According to PBEsol, L12 CoPt3 (+3% biaxial strain in the (001) plane) (remark: without LO-TO splitting) has a top optical phonon of 199 cm⁻¹.
According to r2SCAN, RaSe2 [C2/c, monoclinic] has a density of 5.838 g/cm³, a mean distance to the nearest neighbour of 2.738 Å, a lattice constant a of 10.01 Å, a lattice constant b of 5.086 Å, a lattice constant c of 9.699 Å and a β of the conventional cell of 117.7 °.
At the PBEsol level, Zn3Ge [Pm-3m, cubic] shows a bulk modulus of 79 GPa.
According to non-SCC DFTB (tight binding), SiO2 [P21/c] (-1.6% biaxial strain in the (001) plane) has an energy relative to the unstrained cell of 0.551 meV/atom and a mean in-plane stress, positive in tension of -0.550 GPa.
According to TASK, ordered Cd0.25Hg0.25Zn0.5S [P-42m, tetragonal] has a calculated band gap of 2.2 eV.
According to HSE06, Mo2Rh3Ag3 [Amm2, orthorhombic] has a density of states within about 0.2 eV of the Fermi level of 0.630 states/eV per atom.
According to r2SCAN, WMo8 [I4/mmm, tetragonal] (remark: without LO-TO splitting) has a top optical phonon of 267 cm⁻¹.
At the MACE-MPA-0 (machine-learned potential) level, Co4Si [I4/m, tetragonal] (-1.5% uniaxial strain along [001]) (remark: without LO-TO splitting) shows a top optical phonon of 267 cm⁻¹.
According to PBEsol, Sn2Ge3SiN8 [R3m] (-1.5% uniaxial strain along [0001]) has an energy relative to the unstrained cell of 3.134 meV/atom and a uniaxial stress, positive in tension of -6.234 GPa.
At the PBEsol level, TiAu2 [I4/mmm, tetragonal] shows a density of states within about 0.2 eV of the Fermi level of 0.619 states/eV per atom, a mean Fermi velocity of 2.036 10⁵ m/s, a spin polarisation near the Fermi level of 29.88 % and a largest spin moment on one atom of 0.235 μB.
At the PET-OMat-S (machine-learned potential) level, Ta2RuN [P-6m2, hexagonal] shows an elastic constant C44 of 46.75 GPa, a Poisson's ratio (Hill average) of 0.346, a longitudinal speed of sound in a polycrystal of 5.102 km/s, a transverse speed of sound in a polycrystal of 2.476 km/s and an elastic Debye temperature of 346.2 K.
According to PBEsol+SOC, Hf8CoRhZn2 [I4/mmm, tetragonal] has a net moment of 0.0 μB per atom.
According to OFR2, SrSe4 [C2/c, monoclinic] has a hole mass (harmonic mean over directions) of 0.591 m_e.
According to AM05, TiPtCu2 [Cmcm] (remark: doubtful: it includes the strain energy of another functional's geometry) has an energy of formation of -0.4 eV per atom.
At the PBEsol level, ordered Ta1.5Nb0.5W [P4/mmm, tetragonal] shows a lowest optical phonon at the zone centre (negative if imaginary) of 65.21 cm⁻¹, a resistivity from phonons at 300 K (in the basal plane) of 10.07 μΩ cm, a resistivity from phonons at 300 K (along c) of 16.41 μΩ cm, an electron-phonon coupling constant λ of 0.596 and an electrons' mean free path at 300 K of 6.175 nm.
According to HSE06, ordered Cd0.25Zn0.5Hg0.25Se0.25Te0.75 [Cm, monoclinic] (-1% biaxial strain in the (001) plane) has a volume of 30 Å³ per atom.